First-principles data

Formula & Space group & Theory & Result \\
\hline
Sr2Au9Al3 & C2/c & r²SCAN & average net Bader charge per Sr atom 1.44 e; average net Bader charge per Au atom -0.93 e; average net Bader charge per Al atom 1.84 e \\
ScTi & Pmmn & r²SCAN & average net Bader charge per Sc atom 0.59 e; average net Bader charge per Ti atom -0.59 e \\
CsNaAl2Br8 & R-3 & r2SCAN+rVV10 & average net Bader charge per Cs atom 0.87 e; average net Bader charge per Na atom 0.88 e; average net Bader charge per Al atom 2.36 e; average net Bader charge per Br atom -0.81 e \\
ZrPdGa5 & P4/mmm & r²SCAN & average net Bader charge per Zr atom 1.35 e; average net Bader charge per Pd atom -0.91 e; average net Bader charge per Ga atom -0.09 e \\